{"formula": "V2SeS", "sg": "No. 59", "case": "+1.6% biaxial strain in the (010) plane", "xc": "DFT-PBEsol", "longest S bond length in the first coordination shell [angstrom]": 2.322, "out-of-plane strain normal to (010) [%]": -1.129}